Calculated properties

Compound; Symmetry; System; Method; Result; lab value
Co2F2O3Se; Pnma; -; r2SCAN+U; "density 4.82 g/cm³; energy above competing phases -35 meV/atom"; -
BiNb2S4Sn; P-3m1; treated as non-magnetic; r2SCAN+rVV10; "density 6.34 g/cm³; cohesive energy 4.93 eV/atom; states at Fermi level 0.371 per eV per atom"; -
CaDyO4Sc; Pnma; -; r2SCAN; "density 5.83 g/cm³; energy above competing phases 32 meV/atom"; -
rhombohedral lanthanum orthoferrite; -; -; r2SCAN+U; "density 6.63 g/cm³; energy above competing phases 6 meV/atom"; LaFeO3 (orthorhombic, Pnma): density 6.63 g/cm³
Mg4Sb9Sr9; Pbam; -; r2SCAN; "density 4.44 g/cm³; energy above competing phases 24 meV/atom; cohesive energy 3.20 eV/atom; states at Fermi level 0.30 per eV per atom"; -
B6N4O3; P-62m; -; r2SCAN; "density 2.00 g/cm³; energy above competing phases 10 meV/atom; cohesive energy 6.80 eV/atom"; -
NdAg9Au17; Imm2; -; r2SCAN; "density 15.30 g/cm³; energy above competing phases 74 meV/atom; states at Fermi level 0.31 per eV per atom"; -
CoNiZn; P-3m1; -; r2SCAN; "density 8.79 g/cm³; energy above competing phases 149 meV/atom; cohesive energy 3.64 eV/atom; states at Fermi level 0.55 per eV per atom"; -
Mg2MoN3; C2/m; -; r2SCAN; "density 5.12 g/cm³; energy above competing phases 151 meV/atom; cohesive energy 4.77 eV/atom"; -
Hg2In8S13Se3Sn; Cm; -; r2SCAN+rVV10; "density 5.43 g/cm³; energy above competing phases 7 meV/atom; cohesive energy 3.41 eV/atom"; -
Ba3In2Te4; P-3m1; -; r2SCAN+rVV10; "density 5.42 g/cm³; energy above competing phases 36 meV/atom; cohesive energy 3.91 eV/atom"; -
BaCuSi; C2/m; -; r2SCAN; "density 4.90 g/cm³; energy above competing phases -1 meV/atom; cohesive energy 3.91 eV/atom; states at Fermi level 0.55 per eV per atom"; -
Co3Ge4Ir8; P4/mmm; -; r2SCAN; "density 16.00 g/cm³; energy above competing phases 87 meV/atom; cohesive energy 5.87 eV/atom; states at Fermi level 0.17 per eV per atom"; -
PtSn4Te2; P-3m1; -; r2SCAN; "density 7.77 g/cm³; energy above competing phases 144 meV/atom; cohesive energy 3.52 eV/atom; states at Fermi level 0.52 per eV per atom"; -
AsS7; P1; -; r2SCAN+rVV10; "density 2.34 g/cm³; energy above competing phases 34 meV/atom; cohesive energy 3.09 eV/atom"; -
ordered SnTe0.125S0.875; R3; -; r2SCAN+rVV10; "density 5.05 g/cm³; energy above competing phases 62 meV/atom; cohesive energy 3.67 eV/atom"; -
thorium tritelluride; P21/m; -; vdW-DF-cx; "density 7.46 g/cm³; energy above competing phases 16 meV/atom"; density 7.4 g/cm³ (monoclinic, pycnometric)
kotoite-type cadmium orthoborate; -; -; r2SCAN; "density 5.82 g/cm³; energy above competing phases -10 meV/atom; cohesive energy 4.86 eV/atom"; -
C5TaTi2W2; P63/mmc; -; r2SCAN; "density 11.22 g/cm³; energy above competing phases 88 meV/atom; cohesive energy 7.69 eV/atom; states at Fermi level 0.22 per eV per atom"; -
O9RhV3; P63/mmc; -; r2SCAN; "density 2.61 g/cm³; energy above competing phases 16 meV/atom; cohesive energy 5.64 eV/atom"; -
NiAs-type scandium monotelluride; -; -; r2SCAN+rVV10; "density 5.66 g/cm³; energy above competing phases -16 meV/atom; cohesive energy 4.72 eV/atom; states at Fermi level 0.68 per eV per atom"; density 5.65 g/cm³ (hexagonal, 298 K)
Hf2HSe; P4/nmm; -; r2SCAN+rVV10; "density 10.95 g/cm³; energy above competing phases 81 meV/atom; cohesive energy 5.44 eV/atom; states at Fermi level 0.18 per eV per atom"; -
Hf2Ta6N9; P-6m2; -; r2SCAN; "density 12.57 g/cm³; cohesive energy 7.37 eV/atom; states at Fermi level 0.338 per eV per atom"; -
Y2CSe; P63/mmc; -; r2SCAN; "density 5.49 g/cm³; energy above competing phases 12 meV/atom; cohesive energy 5.99 eV/atom"; -
Ba2O10; C2/m; -; r2SCAN+rVV10; "density 3.94 g/cm³; energy above competing phases 48 meV/atom; cohesive energy 3.81 eV/atom; states at Fermi level 0.20 per eV per atom"; -
FeIrRbSc4Te2; P4/mmm; -; r2SCAN; "density 5.45 g/cm³; energy above competing phases 55 meV/atom; cohesive energy 4.62 eV/atom; states at Fermi level 0.47 per eV per atom"; -
Ga2Ge3TeZr3; Pmmn; -; r2SCAN; "density 7.20 g/cm³; energy above competing phases 29 meV/atom; cohesive energy 4.77 eV/atom; states at Fermi level 0.29 per eV per atom"; -
HgWO4; Pca21; -; r2SCAN+rVV10; "density 9.10 g/cm³; energy above competing phases -37 meV/atom"; HgWO4 (monoclinic, C2/c): density 9.212 g/cm³
lanthanum tantalate; P2/c; -; r2SCAN; "density 7.69 g/cm³; energy above competing phases -52 meV/atom; cohesive energy 7.37 eV/atom"; -
Ta3Ir4Ga; C2/m; -; r2SCAN; "density 18.53 g/cm³; cohesive energy 7.49 eV/atom; states at Fermi level 0.525 per eV per atom"; -
magnesite (magnesium carbonate); R-3c; -; r2SCAN; "density 3.02 g/cm³; energy above competing phases -150 meV/atom; cohesive energy 5.78 eV/atom"; density 3 g/cm³ (magnesite, specific gravity), cohesive energy 2707.7 kJ/mol (enthalpy of atomisation at 298 K)
Co9TiW2; R-3m; -; r2SCAN; "density 11.56 g/cm³; energy above competing phases 91 meV/atom; cohesive energy 5.24 eV/atom; states at Fermi level 0.41 per eV per atom"; -